DFT results

* (1 1 0)-oriented orthorhombic ordered Zr0.5Ti0.5Si2 surface in F222, thickness t = 6.4 Å: DFT-PBEsol density of states within about 0.2 eV of the Fermi energy 0.542 states/eV per atom
* (0 1 0)-oriented monoclinic AlAsN2O surface in Cc, thickness t = 5.8 Å: HSE06@PBE calculated band gap 3.21 eV